First-principles data

Formula & Symmetry & Functional & ωp [eV] & RMS Fermi velocity [×10⁵ m/s] & Figure of merit ρ0λ [×10⁻¹⁶ Ω m²] & Lowest plasma frequency ωp [eV] & ħω_p (max) [eV] & ρλ along the most favorable axis [×10⁻¹⁶ Ω m²] \\
\hline
ordered La₃In₀.₅Al₀.₅ & No. 123 & r2SCAN meta-GGA & 3.53 & 3.34 & 14.6 & 3.52 & 3.56 & 14.5 \\